First-principles data

r2SCAN meta-GGA gives cubic ZnS (F-43m) doped with Ga on 3.12% of the Zn sites (8.0×10²⁰ cm⁻³) (periodic impurity array (q = 0), undoped r2SCAN latt. params., site sym. -43m) (remark: not checked against measurements) a mean bond distance between the gallium atom and its first neighbours of 2.456 Å, a displacement of the Ga atom from its ideal lattice site of 0.00 Å, a total spin moment per impurity of 0.93 Bohr magnetons and an average first-nearest-neighbor (1NN) distance at the host site prior to substitution of 2.334 Å.
r2SCAN meta-GGA gives wurtzite CdSe (P63mc) with Ga on 2.78% of the Cd sites (4.9×10²⁰ cm⁻³) (periodic array of neutral dopants, at the undoped r2SCAN+rVV10 lattice, site symmetry 3m) (remark: not checked against measurements) a mean bond distance between the gallium atom and its first neighbours of 2.468 Å, a displacement of the Ga atom from its ideal lattice site of 0.00 Å and an average first-nearest-neighbor (1NN) distance at the host site prior to substitution of 2.642 Å.